Calculated properties

- W3MoSSe7 [P3m1]: PBE+D3(BJ) volume 19.5 Å³ per atom